Computed values

DD-PBE0 on HSE06 geometries run on zinc-blende GaP [F-43m], N on P's site next to O on P's site, charge 0, spin 1/2, about Cs symmetry, nucleus: P with 4 Ga at 2.36 Å, 6.02 Å from the atom with the most spin, mean of 2 alike (remark: the isotropic part lacks core polarization) finished: isotropic ³¹P hyperfine coupling a = 38.7 MHz, axial ³¹P hyperfine coupling b (A∥ = a + 2b) = 5.10 MHz